Computed values

r²SCAN gives the (100) surface of Pb$_{2}$PtO$_{4}$ (space group P4$_{2}$/mbc, #135) an E$_{surf}$ of 0.39 J/m2. r²SCAN predicts that the (111) surface of zinc-blende BP (space group F$\bar{4}$3m, #216) (remark: may be polar) has an E$_{surf}$ of 2.73 J/m2. r²SCAN gives the (103) surface of Zr4NiCu (space group I422) (no spin) an E$_{surf}$ of 1.92 J/m2. r²SCAN gives the (10$\bar{1}$1) surface of Ti$_{4}$GeC$_{3}$ MAX phase an E$_{surf}$ of 2.26 J/m2.